DFT results

methylated amorphous SiO2 as a model for SiOCH, with 2.8 Si–CH3 nm⁻² and 1.4 OH nm⁻², SiH4 adsorbed, 1.45 nm² surface unit cell, gas-phase pressure of 10 Pa by transition-state theory on rev-vdW-DF2//r2SCAN+rVV10 (remark: not checked against measurements; one patch of a glass that a learned potential made; the slab may have a lower form) => log10 of the equilibrium site occupancy (fraction of sites) by the intact molecule at 250 °C, neglecting reactions -7.5
clean (110) facet of W, MoCl5 adsorbed on a full inhibitor layer of 1,3-dimethylimidazol-2-ylidene (bound by IMe → C5H7N2* + ½ H2; 3.4 per nm²), 1.48 nm² surface unit cell, gas-phase pressure of 10 Pa by transition-state theory on optB88-vdW//r2SCAN+rVV10 (remark: not checked against measurements; with estimated vibrations) => log10 of the equilibrium site occupancy (fraction of sites) by the intact molecule at 400 °C, neglecting reactions 0.0